Simulation summary

HSE06 predicts that an O vacancy near the interface in Hf0.5Zr0.5O2/SiO2/Si(001) (0.1 Å into the amorphous Hf0.5Zr0.5O2 from interface 3, the second interface of SiO2 with Hf0.5Zr0.5O2, at a site bonded to 1 Si + 1 Zr) (remark: one site in one model; a metastable level; a lower structure may be missing; this method missed its lab check) has an energy of the +2/+1 charge transition level above the valence-band maximum of silicon of 0.63 eV, a separation of the Si conduction-band bottom from the +2/+1 charge-state transition level, E_CBM − ε of 0.50 eV, a thermodynamic charge-state transition energy (+2/+1) measured from the valence band top of amorphous Hf0.5Zr0.5O2 of 3.91 eV, a CTL (+2/+1) depth below the a-Hf0.5Zr0.5O2 CBM of 1.39 eV, a thermodynamic charge-state transition energy (+2/+1) measured from the valence band top of amorphous SiO2 of 4.49 eV and a CTL (+2/+1) depth below the a-SiO2 CBM of 2.98 eV. r2SCAN predicts that oxygen vacancy near the interface of silicon (111) with SiO2 (1.0 Å from interface 2 in a-SiO2, coordinated by 2 Si) (remark: one site in one model; one charge is only metastable; the same calculation in HSE06 missed its lab check) has an energy of the +1/0 charge transition level above the valence-band maximum of silicon of -2.40 eV.